Simulation summary

Calculations on C6H6 adsorbed on clean (111) facet of Cu (0.88 nm² cell, gas at 10 Pa) with transition-state theory on optB88-vdW//r2SCAN+rVV10 (remark: not checked against measurements) yield a log10 θeq of the intact molecule at 250 °C, neglecting reactions of -5.3. Calculations on gaseous TiH3(SH)⁺ (doublet, rearranged, cation of: trihydrido(sulfanyl)titanium) with ωB97X-D3(BJ) yield a d_min(Ti–H) of 1.663 Å and a Ti–S distance of 2.210 Å.